Calculated properties

compound  space group  case  functional  remark  log10 of the fluorine solubility (atoms per host atom) at 100 °C  log10 of the fluorine solubility (atoms per host atom) at 400 °C  log10 of the fluorine solubility (atoms per host atom) at 800 °C
nickel silicide NiSi  Pnma  F_{i}, in equilibrium with F2 at 1 bar, compound phases excluded  RPBE on rescaled r2SCAN geometries  not checked against measurements  -16.1  -10.8  -8.2